Calculated properties

According to transition-state theory on rev-vdW-DF2//r2SCAN+rVV10 (no better than guessing on published processes), the initial uptake of tetrakis(ethylmethylamido)hafnium after the inhibitor acetylacetone (enol) (100 Pa; a full layer wherever it stays) on bare W(110) surface relative to amorphous SiO₂ with 4.1 OH nm⁻² (under 10 Pa of precursor) (remark: this method missed its lab check on sticking probabilities; first steps on ideal surfaces, not a film's selectivity; one patch of a glass that a learned potential made; the slab has a lower form; this approach missed its lab check on selectivity; uptake on SiO2 may be too high) has a log10 of the uptake rate on W(110) over that on SiO2 (150 °C) of -26.5, a log10 of the uptake rate on W(110) over that on SiO2 (250 °C) of -23.6 and a log10 of the uptake rate on W(110) over that on SiO2 (350 °C) of -21.5.